compound	space group	theory	computed electronic band gap [eV]
ScTi2Pd3	Cmmm, orthorhombic	DFT-r2SCAN	0.00
NaEuSiO4	Pnma	DFT-HSE06	3.42
Pt8Ag	I4/mmm	DFT-r2SCAN	0.00
Tl2CeScSe4	P2/m, monoclinic	r2SCAN+rVV10	0.59
K2NaCu2Cl6	C2/m, monoclinic	DFT-HSE06	0.08
TlPF6	R-3m, rhombohedral	DFT-HSE06	7.16
Eu3Ga5	Cmcm, orthorhombic	DFT-r2SCAN	0.00
AgBiMo4O14	I4, tetragonal	GW (G0W0 from r2SCAN)	4.61
TiGeVO6	P4_2nm, tetragonal	r2SCAN+U	1.61
PtAsSe	P2_13, cubic	DFT-HSE06	0.00
RbNa3Pa4S12	Im-3, cubic	DFT-HSE06	2.70
Sr2F5	Ibam, orthorhombic	DFT-r2SCAN	0.00
FeTiNbO6	P4_2nm, tetragonal	DFT-HSE06	3.32
Au(BF4)F	P4/n	DFT-HSE06	2.59
K3LiPtO4	C2/c, monoclinic	DFT-HSE06	1.53
MgBeS2	I-42d	DFT-HSE06	4.18